First-principles data

Q: What does LDA give for the (100) ordered Zr0.5Ti0.5O2 surface (C2/m) (6.1 Å film) (remark: doubtful: it includes the strain energy of another functional's geometry)?
A: The surface energy is 0.7 J/m2.

Task: estimate the LDA result for the (001) B1 silver(I) chloride surface (13.6 Å film) (remark: doubtful: it includes the strain energy of another functional's geometry).
Answer: surface energy 0.3 J/m2

Task: estimate the PW91 result for the (010) ordered Mg0.25Zn0.75O surface (Amm2) (7.9 Å film) (remark: doubtful: it includes the strain energy of another functional's geometry).
Answer: surface energy 2.5 J/m2

Task: estimate the PBE result for the (100) TiNbO4 surface (I-4m2) (3.9 Å film).
Answer: surface energy 0.5 J/m2

Q: What does PBE give for the (101) surface of NaBi (P4/mmm) (16.9 Å film)?
A: The surface energy is 0.3 J/m2.

Task: estimate the LDA result for the (11-20) w-boron nitride surface (5.1 Å film) (remark: doubtful: it includes the strain energy of another functional's geometry).
Answer: surface energy 2.7 J/m2

Task: estimate the PBEsol result for the (010) MnP-type palladium monosilicide surface (Pnma) (6.8 Å film).
Answer: surface energy 1.6 J/m2

Task: estimate the SevenNet-0 (machine-learned potential) result for the (001) surface of FeAs4 (C2/c) (20.7 Å film).
Answer: surface energy 0.7 J/m2

Q: What does r2SCAN give for the (11-20) surface of CSi3 (P3m1) (5.1 Å film)?
A: The surface energy is 1.0 J/m2.

Q: What does PET-OMat-S (machine-learned potential) give for the (110) OsRhAl2 surface (Fm-3m) (12.7 Å film)?
A: The surface energy is 2.2 J/m2.

Q: What does PET-OMAD-S (machine-learned potential) give for the (100) surface of Cu2NI (I-4m2) (5.3 Å film)?
A: The surface energy is 0.4 J/m2.

Q: What does PET-MAD-S 1.6 (machine-learned potential) give for the (10-10) surface of wurtzite HgTe (P63mc) (16.0 Å film)?
A: The surface energy is 0.2 J/m2.

Task: estimate the r2SCAN result for the (001) surface of CaI2 (Pnnm) (4.5 Å film).
Answer: surface energy 0.2 J/m2

Task: estimate the PBEsol result for the (111) surface of fluorite-type CoSi2 (Fm-3m) (6.1 Å film).
Answer: surface energy 1.7 J/m2

Task: estimate the PBE result for the (11-20) CoVP2 surface (P63/mmc) (6.6 Å film).
Answer: surface energy 1.9 J/m2

Q: What does r2SCAN give for the (110) surface of zinc-blende InSb (F-43m) (7.0 Å film)?
A: The surface energy is 0.5 J/m2.

Q: What does PBEsol give for the (010) surface of Bi3SbS2Te4 (Cm) (8.5 Å film) (remark: doubtful: it includes the strain energy of another functional's geometry)?
A: The surface energy is 0.4 J/m2.

Q: What does PET-MAD-S 1.6+D3(BJ) (machine-learned potential) give for the (100) GaAl2P3 surface (I-4m2) (5.8 Å film)?
A: The surface energy is 1.2 J/m2.

Q: What does r2SCAN give for the (100) K2NiF4-type rubidium tetrachlorocadmate surface (7.8 Å film) (remark: doubtful: it includes the strain energy of another functional's geometry)?
A: The surface energy is 0.2 J/m2.

Experimentally, InP (F-43m) has a surface energy of 0.86 J/m² ((110) face, fracture surface energy).
Task: estimate the PBEsol result for the (10-10) WZ indium(III) phosphide surface (14.6 Å film) (remark: doubtful: it includes the strain energy of another functional's geometry).
Answer: surface energy 0.6 J/m2

Q: What does PBEsol give for the (11-20) alpha-lithium gallium oxide surface (R-3m) (7.3 Å film)?
A: The surface energy is 1.7 J/m2.

Q: What does RPBE+D3 give for the (110) zinc-blende cadmium telluride surface (F-43m) (7.0 Å film) (remark: doubtful: it includes the strain energy of another functional's geometry)?
A: The surface energy is 0.4 J/m2.

Task: estimate the PET-OMAD-S (machine-learned potential) result for the (11-20) ordered GaP0.5As0.5 surface (P3m1) (5.9 Å film).
Answer: surface energy 0.7 J/m2

Q: What does PBEsol give for the (010) surface of In2Ga2PAs3 (Cm) (8.2 Å film)?
A: The surface energy is 0.5 J/m2.

Task: estimate the MACE-MPA-0 (machine-learned potential) result for the (0001) Co2AlSi2 surface (P-3m1) (4.6 Å film).
Answer: surface energy 1.5 J/m2

Q: What does r2SCAN give for the (010) surface of Na3Ag2Cl5 (Immm) (11.0 Å film)?
A: The surface energy is 0.2 J/m2.

Task: estimate the PBEsol result for the (110) rhodium metal surface (Fm-3m) (4.0 Å film).
Answer: surface energy 2.8 J/m2

In the lab, the (110) surface of GaP (F-43m) shows a surface energy of 1.5 J/m² (single crystal, (110) face, indentation bend fracture).
Q: What does PET-OMat-S (machine-learned potential) give for the (110) zinc-blende gallium(III) phosphide surface (F-43m) (15.4 Å film)?
A: The surface energy is 0.7 J/m2.

Task: estimate the PW91 result for the (100) CoPtGeSi surface (Pmn21) (5.2 Å film) (remark: doubtful: it includes the strain energy of another functional's geometry).
Answer: surface energy 1.7 J/m2

Task: estimate the PBE result for the (100) surface of FeB-type TiSi (Pnma) (12.9 Å film) (remark: doubtful: it includes the strain energy of another functional's geometry).
Answer: surface energy 2.4 J/m2

Task: estimate the MACE-MPA-0 (machine-learned potential) result for the (11-20) surface of Al4PAs2Sb (R3m) (6.1 Å film).
Answer: surface energy 0.6 J/m2

Task: estimate the PBE result for the (100) surface of HInO2 (Pmn21) (9.9 Å film) (remark: doubtful: it includes the strain energy of another functional's geometry).
Answer: surface energy 1.1 J/m2